Computed values

| Formula | System | Functional | Remark | Result |
|---|---|---|---|---|
| elementary step CH3CNCH3* + * → CH3CNCH2* + H* on θ-CuAl2(001) with Al termination | - | r2SCAN+rVV10//rev-vdW-DF2 | not checked against measurements | reaction energy with each species adsorbed separately 0.32 eV |
| TiN(111), with a full layer of O in the places of the next N, and H on one O in three | reaction O-H* + HfCpCl3 → O-Hf(C5H5)Cl2* + HCl (HfCpCl3 = trichloro(cyclopentadienyl)hafnium), 0.93 nm² cell | r2SCAN+rVV10 | not checked against measurements; other bonds change too | reaction energy before product desorption, relative to the separated reactants -1.18 eV; ΔE_r for non-interacting reactants going to non-interacting products -0.79 eV; desorption energy E_des of the gas-phase product 0.39 eV |
| reaction TiI4* + Si* → TiI3* + SiI* on Si-terminated C49-TiSi2(021) (axes a < c < b) | - | rev-vdW-DF2 | this method puts whole depositions too far uphill; the surface itself rearranges | reaction energy with each species adsorbed separately -0.37 eV |
| loss of the CH3CH(CH3)NC(CH3)NC(CH3)CH3 ligand from Cu(CH3CH(CH3)NC(CH3)NC(CH3)CH3)* to the Cu(111) surface, leaving Cu* | - | rev-vdW-DF2 | this method puts whole depositions too far uphill | reaction energy with each species adsorbed separately 0.89 eV |
| the reaction Ru(C6H6)(tmm)* + O* → Ru(CH2C(CH)CH2)(C6H6)* + OH* on Ru(0001) | tmm: trimethylenemethane | rev-vdW-DF2 | this method puts whole depositions too far uphill | reaction energy with each species adsorbed separately -1.86 eV |
| the reaction SiCl2N(C(CH3)(NCH3))(CH3)* → Me-amd* + SiCl2* on Ni/Si-terminated NiSi(111) | Me-amd: N,N'-dimethylacetamidinate | optB88-vdW//rev-vdW-DF2 | not checked against measurements | reaction energy with each species adsorbed separately -0.19 eV |
| CH3NH2* → CH2NH2* + H* on the Al-terminated Al3Ti(110) surface | - | RPBE//rev-vdW-DF2 | not checked against measurements | reaction energy with each species adsorbed separately 0.57 eV |
| reaction Co(acac)3* + H* → Co(acac)2* + Hacac* on Si-terminated CoSi2(111) | Hacac: acetylacetone (enol), acac: acetylacetonate | r2SCAN+rVV10//rev-vdW-DF2 | this method puts whole depositions too far uphill | reaction energy with each species adsorbed separately -0.84 eV |
| Si44N62H26 model of a-SiN:H with 20% hydrogen content | reaction Si-N + HBr → Si-Br + H-N of one molecule with one Si-N bond, at one 1.79 Å bond picked for a low product and as typical, with the attacked Si bonded to 1 H and 3 N, and the leaving N to 1 H and 2 Si at angles of 109° and 136° to the bond | r2SCAN on r2SCAN+rVV10 geometries | the same calculation in r2SCAN+rVV10 missed its lab check on reaction energies; the glass is a bond-switching model; the molecule falls apart with no barrier; includes a lasting rearrangement of the glass | energy of reaction from the separated gas molecule and glass, negative when energetically favored -0.90 eV |
| H–Si(110) (every top-layer Si singly H-terminated) | reaction Si-H* + SiH3Cl → Si-SiH2Cl* + H2, cell footprint 1.25 nm² | rev-vdW-DF2//r2SCAN+rVV10 | not checked against measurements | reaction energy before product desorption, relative to the separated reactants -0.23 eV; ΔE_r for non-interacting reactants going to non-interacting products -0.18 eV; desorption energy E_des of the gas-phase product 0.05 eV |
| a-HfO2 (6.7 OH/nm²) | reaction O-H* + HfCp(NMe2)3 → O-Hf(C5H5)(NMe2)2* + HNMe2 (HfCp(NMe2)3 = (cyclopentadienyl)tris(dimethylamido)hafnium) at a full inhibitor layer of ethanol (bound by EtOH + OH* → C2H5O* + H2O; 5.9 per nm²), cell footprint 1.19 nm² | ωB97M-V//r2SCAN+rVV10 | not checked against measurements; a surface atom is drawn up, over an unknown barrier; one patch of a glass that a learned potential made | reaction energy before product desorption, relative to the separated reactants 0.80 eV; ΔE_r for non-interacting reactants going to non-interacting products 0.51 eV |
| Ge(100)-(2×1), with one Br on each dimer atom | etch step (*Ge)2(*GeBr)GeBr → the surface without it + GeBr2(g) (GeBr2 leaving, with its neighbour's Br), 1.28 nm² cell | RPBE//r2SCAN+rVV10 | not checked against measurements; for the first to leave a perfect terrace | ΔE_rxn (to adsorbed products) 1.96 eV |
| reaction between surface-bound Ta(NH)I and one hydrogen adatom to give Ta(NH) and HI, both adsorbed, on the N-terminated (10-11) face of epsilon-phase TaN | - | r2SCAN+rVV10//rev-vdW-DF2 | this method puts whole depositions too far uphill | reaction energy with each species adsorbed separately 2.83 eV |
| reaction NH* + O* → OH* + N* on Si-terminated MnP-type RhSi(011) (axes b < a < c) | - | rev-vdW-DF2 | not checked against measurements | reaction energy with each species adsorbed separately -0.48 eV |
| *CH3CH2CHC → *CH3CHCHC + *H on the Al/Rh-terminated RhAl(110) facet | - | rev-vdW-DF2 | not checked against measurements | reaction energy with each species adsorbed separately 0.13 eV |
| decomposition of adsorbed Mo(NH2)(CO) to adsorbed Mo(CO) and NH2 over the Mo/N-terminated (001) surface of β-Mo2N | - | optB88-vdW//rev-vdW-DF2 | this method puts whole depositions too far uphill | reaction energy with each species adsorbed separately 0.71 eV |